compound, symmetry, case, functional, remark, result
hydroxylated anatase TiO2(001) at a terminal OH coverage of 4.7 nm⁻², -, "Si atom (bonded to H and 3 Cl, and to O of the surface) of intact adsorbed SiHCl3, coverage 0.78 per nm²", PBEsol ΔSCF on r²SCAN+rVV10 geometries, "its lab check passed, but had no case like this; the real surface's full reconstruction is left out", "core-level Si 2p3/2 binding energy (from the vacuum level of the adsorbate-free surface, calibrated to one measured line) 107.85 eV"
an O vacancy with added N near the interface of amorphous HfO2 on amorphous SiO2, -, 2.0 Å into the amorphous HfO2 from interface 1, r2SCAN, one site in one model; the glass itself may hold the carrier; includes a wider rearrangement of the stack; the same calculation in HSE06 missed its lab check, transition level above valence band of amorphous HfO2 (+3/-1) 0.71 eV
CO* → C* + O* at the Si-terminated NiSi2(111) surface covered beforehand by 15.6 Si per square nanometre, -, 1.15 nm² cell, harmonic transition-state theory on rev-vdW-DF2, "this method missed its lab check on clean surfaces' barriers; the barrier may be too high, as the path starts above the reactants' lowest state; the surface itself rearranges", log10 of the forward rate constant in s⁻¹ (200 °C) 1.0; log10 of the forward rate constant in s⁻¹ (300 °C) 2.5; log10 of the forward rate constant in s⁻¹ (400 °C) 3.5; log10 of the reaction probability per collision from the gas (300 °C) -10.5
Si2N2O, No. 36, "Bi substituting for Si, charge -2, spin 1/2, about C1 symmetry, nucleus: Bi with 1 O at 2.08 Å and 1 N at 2.24 Å, part of the defect and with the most spin", DD-PBE0 on HSE06 geometries, this charge is never the stable one; the isotropic part lacks core polarization, isotropic ²⁰⁹Bi hyperfine coupling a -1476 MHz; axial ²⁰⁹Bi hyperfine coupling b (A∥ = a + 2b) 802 MHz
alpha-quartz SiO2, No. 154, "Al substituting for Si adjacent to H in an interstitial position, net spin 1 μB at charge +1 and 0 μB at charge 0", HISS, such values missed their lab check, "effective phonon energy (charge +1, along the +1/0 configuration coordinate) 46 meV; relaxation energy (charge 0, from the geometry of charge +1) 1.74 eV; Huang Rhys factor (charge 0, from the geometry of charge +1) 27; effective phonon energy (charge 0, along the +1/0 configuration coordinate) 59 meV; emission width at 0 K (electron capture at charge +1) 0.81 eV"
monoclinic Ga2O3, -, "Pb substituting for Ga, charge 0, spin 1/2, on the Ga site with 6 O at a mean 2.00 Å, about Cs symmetry, nucleus: O with 2 Ga at 1.81 Å and 1 Pb at 2.19 Å, 2.19 Å from the atom with the most spin", r²SCAN on HSE06 geometries, this charge is never the stable one, quadrupole coupling eQVzz/h of ¹⁷O 6.33 MHz; net spin on the atom (in its Voronoi cell) 0.102 electrons
ordered Hf0.5Zr0.5O2, No. 7, "Si substituting for Hf adjacent to W substituting for Hf, polar orthorhombic phase, Hf and Zr in alternate (001) planes, charge 0, spin 1, about C1 symmetry, nucleus: Hf with 7 O at 2.03 to 2.30 Å, 3.74 Å from the atom with the most spin", PBEsol on HSE06 geometries, hardly checked against measurements for such a metal; the isotropic part lacks core polarization, isotropic ¹⁷⁷Hf hyperfine coupling a 3.56 MHz; axial ¹⁷⁷Hf hyperfine coupling b (A∥ = a + 2b) 0.36 MHz
BaF2, No. 225, "fluorite-type structure, in shear on (001) along [110], other stresses relaxed", r2SCAN, on a k-mesh that may miss the band edges, computed band gap (at 0% shear strain) 7.41 eV; computed band gap (at 1.4% shear strain) 7.40 eV; computed band gap (at 3.5% shear strain) 7.40 eV; computed band gap (at 7% shear strain) 7.39 eV; computed band gap (at 10.5% shear strain) 7.38 eV; computed band gap (at 14% shear strain) 7.36 eV
Ru(0001) (clean), -, "gain peak (mostly the rock of CH3 bonded to N) in the infrared difference spectrum (after less before, reacting groups only, field normal to the surface, 20 cm-1 line width) of the step Ta(NMe2)5 → Ta(NMe2)4* + NMe2*, 1.0 nm² cell", r²SCAN+rVV10, not checked against measurements; the product may have lower forms, "infrared intensity gained (per cell, as that of one line of the same height) 18 km/mol"
the aqueous cleavage of the Si-B bond of SiH2(OH)-BH3⁻ (a cluster model of boron-doped silicon) by acid hydrolysis with H3O⁺, -, "3 further explicit waters, etchant at 1 mol/L, direct path with no adduct", ωB97M-V/SMD//B3LYP-D4, "this method missed its lab check; probably too high, as the hydronium must stay beside the bond", "Gibbs energy of the reactant complex relative to the separated reactants (25 °C) 19.0 kJ/mol; Gibbs energy of the first transition state relative to the separated reactants (H transfer, 25 °C) 71.7 kJ/mol; Gibbs energy of the intermediate relative to the separated reactants (with the bond whole, 25 °C) 2.1 kJ/mol; Gibbs energy of the second transition state relative to the separated reactants (Si-O forms and Si-B breaks, 25 °C) 11.2 kJ/mol; Gibbs energy of the product complex relative to the separated reactants (25 °C) -62.5 kJ/mol"
cubic GaAs, -, "Ta in an interstitial position, charge +2, spin 3/2, about Td symmetry, nucleus: Ta with 4 Ga at 2.67 to 2.68 Å and 6 As at 2.84 Å, part of the defect and with the most spin", DD-PBE0 on HSE06 geometries, -, net spin on the atom (in its Voronoi cell) 1.701 electrons
"the aqueous conversion of [Cd(C2H7NO)2(H2O)2]²⁺ (distorted octahedral, singlet, ligand bound by 2 alcohol OH and 2 amine N, protonated at coordinated alcohol O ×2) to [Cd(C2H7NO)2(H2O)]²⁺ (square pyramidal, singlet, ligand bound by 2 alcohol OH and 2 amine N, protonated at coordinated alcohol O ×2)", -, "balanced by liquid water; ligand, in any protonation state: ethanolamine", r²SCAN-D4/SMD//B3LYP-D4 with no outer waters, not checked against measurements, standard Gibbs energy change at 25 °C 8.1 kJ/mol